{"formula": "4H-SiC", "case": "Si vacancy neighboring a N-for-C substitution (V_Si–N_C), 4H polytype, charge -2, spin 1/2, on the hexagonal site of C and the quasi-cubic site of Si, about C1 symmetry, nucleus: C with 3 Si at 1.78 Å, 3.38 Å from the atom with the most spin", "xc": "r2SCAN on HSE06 geometries", "remark": "in a test radical the isotropic part was over 25% off the all-electron value", "isotropic ¹³C hyperfine coupling a [MHz]": 21.5, "axial ¹³C hyperfine coupling b (A∥ = a + 2b) [MHz]": 7.31}